First-principles data

crystal & system & functional & remark & energy of adsorption, negative when adsorption is favorable [eV] & energy of adsorption from half an isolated N$_2$ molecule [eV] \\
\hline
atomic N adsorbed on dried amorphous SiO2, with strained, exposed Si and 1.4 free OH per nm² & coverage of 0.69 nm⁻² & r2SCAN+rVV10 & this method missed its lab check; one small patch, and a learned potential made the glass; the surface is metastable, as it has a lower form; a bond of the surface opens & -1.75 & 3.05 \\